crystal; method; smallest separation ΔE_min to the next band for near-edge hole states [eV]; hole effective mass in the lightest direction [m_e]; mh* along the heaviest direction [m_e]; vertical energy spacing from the valence band edge to the next band below [eV]
kyawthuite (BiSbO4); r2SCAN+D4; 0.02; 1.60; 7.00; 0.24
bismoclite (BiOCl); r2SCAN+D4; 0.00; 0.80; 6.24; 0.31